LDA run on AsGa6N3P2 in #21, silicon on the phosphorus site (Si_P), substitution level 1/4 (remark: doubtful) finished: net spin magnetic moment per cell = 0.000 μB, largest local magnetic moment (spin contribution) = 0.000 μB
r²SCAN run on Sn3Ge8Si in P3m1, As substituting for Si, 1 in 4 (remark: doubtful: the moment doesn't fit the electron count, so bands are partly filled on this k-mesh) finished: net spin magnetic moment per cell = 0.777 μB, largest local magnetic moment (spin contribution) = 0.070 μB
PBEsol+D3(BJ) run on Cd2S5Se2Zn5 in #160, neutral zinc vacancy (V_Zn) (site 1 of 5), calculated in a cell of 42 atoms (remark: doubtful: the moment doesn't fit the electron count, so bands are partly filled on this k-mesh) finished: net spin magnetic moment per cell = 0.901 μB, largest local magnetic moment (spin contribution) = 0.165 μB
r2SCAN+D3(BJ)-ATM run on Y3TaO7 in P-1, P substituting for O (site 1 of 7), 1 in 28 finished: net spin magnetic moment per cell = 1 μB, largest local magnetic moment (spin contribution) = 0.490 μB